Calculated properties

Q: What does CCSD(T)//PBE0-D3(BJ) give for the gas-phase reaction Zr(iPr)4 → ZrH(iPr)3 + propene (remark: not checked against measurements)?
A: The reaction enthalpy at 298 K is 99.7 kJ/mol.

Task: estimate the r2SCAN-D4//PBE0-D3(BJ) result for the gas-phase reaction TiCp(OtBu)3 → TiCp(OH)(OtBu)2 + Me2C=CH2 (remark: not checked against measurements).
Answer: reaction enthalpy at 298 K 76.3 kJ/mol

Task: estimate the PBE0-D3(BJ) result for the gas-phase reaction BMe2(NEtMe) → BMe2(NHMe) + C2H4 (remark: not checked against measurements).
Answer: reaction enthalpy at 298 K 85.6 kJ/mol and reaction entropy at 298 K and 1 bar 162 J/(mol K)

Task: estimate the PW6B95-D3(BJ)//ωB97X-D3(BJ) result for WCl6 + CH3OH → W(CH3O)Cl5 + HCl (gas-phase protonolysis) (remark: the same calculation in ωB97M-V missed its lab check on transition metals' reaction enthalpies).
Answer: reaction enthalpy at 298 K -56.0 kJ/mol

Q: What does PW6B95-D3(BJ)//ωB97X-D3(BJ) give for the gas-phase abstraction Ir(acac)(cod) + OH → Ir(CH3C(O)CHC(CH2)O)(cod) + H2O (acac: acetylacetonate, cod: 1,5-cyclooctadiene) (remark: the same calculation in ωB97M-V missed its lab check on transition metals' reaction enthalpies)?
A: The reaction enthalpy at 298 K is -100.5 kJ/mol.

Task: estimate the PBE0-D3(BJ) result for the gas-phase reaction Cu(OEt) → Cu(OH) + C2H4 (remark: not checked against measurements).
Answer: reaction enthalpy at 298 K 65.3 kJ/mol and reaction entropy at 298 K and 1 bar 144 J/(mol K)

Task: estimate the optB88-vdW//PBE0-D3(BJ) result for the gas-phase reaction Al(CH3)2Cp → Al(CH3)2 + Cp (remark: not checked against measurements).
Answer: reaction enthalpy at 298 K 307.0 kJ/mol

Task: estimate the r2SCAN-D4//PBE0-D3(BJ) result for the gas-phase reaction SiPh(OMe)3 → SiHPh(OMe)2 + HCHO (remark: not checked against measurements).
Answer: reaction enthalpy at 298 K 212.1 kJ/mol

Q: What does ωB97M(2)//PBE0-D3(BJ) give for the gas-phase reaction Ti(NEtMe)4 + H2S → Ti(NEtMe)3(SH) + HNEtMe (remark: not checked against measurements)?
A: The reaction enthalpy at 298 K is -46.5 kJ/mol.

Task: estimate the RPBE//PBE0-D3(BJ) result for the gas-phase reaction Al(N(CH3)2)(C2H5)2 → Al(N(CH3)2)(C2H5) + C2H5 (remark: not checked against measurements).
Answer: reaction enthalpy at 298 K 268.1 kJ/mol

Task: estimate the CCSD(T)//PBE0-D3(BJ) result for the gas-phase reaction Ga(OMe)3 + NH3 → Ga(NH2)(OMe)2 + MeOH (remark: not checked against measurements).
Answer: reaction enthalpy at 298 K 14.3 kJ/mol

Q: What does ωB97M-V//PBE0-D3(BJ) give for the gas-phase reaction Zr(MeCp)2Me(OMe) + NH3 → Zr(MeCp)Me(NH2)(OMe) + MeCpH (remark: not checked against measurements)?
A: The reaction enthalpy at 298 K is 90.3 kJ/mol, the Gibbs energy of reaction at 298 K and 1 bar is 72 kJ/mol, the Gibbs energy of reaction at 500 K and 1 bar is 59 kJ/mol and the Gibbs energy of reaction at 700 K and 1 bar is 45 kJ/mol.

Q: What does CCSD(T)//ωB97X-D3(BJ) give for the gas-phase oxygen transfer MoO3 + CO → MoO2 + CO2 (remark: the same calculation in ωB97M-V missed its lab check on transition metals' reaction enthalpies)?
A: The reaction enthalpy at 298 K is 53.6 kJ/mol.

Task: estimate the r2SCAN-D4//ωB97X-D3(BJ) result for the gas-phase protolysis Pt(MeCp)(CH3)3 + HCl → Pt(CH3)3Cl + MeCpH (MeCpH: 1-methylcyclopentadiene) (remark: the same calculation in ωB97M-V missed its lab check on transition metals' reaction enthalpies).
Answer: reaction enthalpy at 298 K 34.7 kJ/mol

Q: What does r2SCAN-D4//ωB97X-D3(BJ) give for the gas-phase insertion HfCl4 + SiH2 → Hf(SiH2Cl)Cl3 (remark: the same calculation in ωB97M-V missed its lab check on transition metals' reaction enthalpies; the bond is only partly broken in the product)?
A: The reaction enthalpy at 298 K is -141.6 kJ/mol.

Q: What does PW6B95-D3(BJ)//ωB97X-D3(BJ) give for the gas-phase abstraction MoH2Cp2 + CH3 → MoHCp2 + CH4 (remark: the same calculation in ωB97M-V missed its lab check on transition metals' reaction enthalpies)?
A: The reaction enthalpy at 298 K is -160.4 kJ/mol.

Task: estimate the ωB97M-V//PBE0-D3(BJ) result for the gas-phase reaction AlH2Me → AlH + CH4 (remark: not checked against measurements).
Answer: reaction enthalpy at 298 K 107.8 kJ/mol, Gibbs energy of reaction at 298 K and 1 bar 75 kJ/mol, Gibbs energy of reaction at 500 K and 1 bar 51 kJ/mol and Gibbs energy of reaction at 700 K and 1 bar 29 kJ/mol

Task: estimate the ωB97M-V//PBE0-D3(BJ) result for the gas-phase reaction BiBr3 + NH3 → BiBr2(NH2) + HBr (remark: not checked against measurements).
Answer: reaction enthalpy at 298 K 99.4 kJ/mol, Gibbs energy of reaction at 298 K and 1 bar 95 kJ/mol, Gibbs energy of reaction at 500 K and 1 bar 91 kJ/mol and Gibbs energy of reaction at 700 K and 1 bar 87 kJ/mol

Q: What does CCSD(T)//PBE0-D3(BJ) give for the gas-phase reaction AlBrCl2 → AlCl2 + Br (remark: not checked against measurements)?
A: The reaction enthalpy at 298 K is 413.9 kJ/mol.

Q: What does r2SCAN-D4//PBE0-D3(BJ) give for the gas-phase reaction vtms → Si(CH2)(CH3)2 + C2H4 (vtms: vinyltrimethylsilane, SiC5H12) (remark: not checked against measurements)?
A: The reaction enthalpy at 298 K is 220.3 kJ/mol.

Q: What does PBE0-D3(BJ) give for the gas-phase reaction SiH2Cl2 + NH3 → SiH2Cl(NH2) + HCl?
A: The reaction enthalpy at 298 K is 29.1 kJ/mol and the reaction entropy at 298 K and 1 bar is 2 J/(mol K).

Task: estimate the r2SCAN-D4//PBE0-D3(BJ) result for the gas-phase reaction TiCp2Me2 + HF → TiCp2MeF + CH4 (remark: not checked against measurements).
Answer: reaction enthalpy at 298 K -210.2 kJ/mol

Q: What does PW6B95-D3(BJ)//ωB97X-D3(BJ) give for the oxidative addition PtCl2(CO)(g) + HI(g) → PtHCl2I(CO)(g) (remark: the same calculation in ωB97M-V missed its lab check on transition metals' reaction enthalpies; a species has a lower, rearranged form)?
A: The reaction enthalpy at 298 K is -33.8 kJ/mol.

Q: What does ωB97M(2)//PBE0-D3(BJ) give for the gas-phase reaction Zr(iBu)4 → ZrH(iBu)3 + Me2C=CH2 (remark: not checked against measurements)?
A: The reaction enthalpy at 298 K is 100.8 kJ/mol.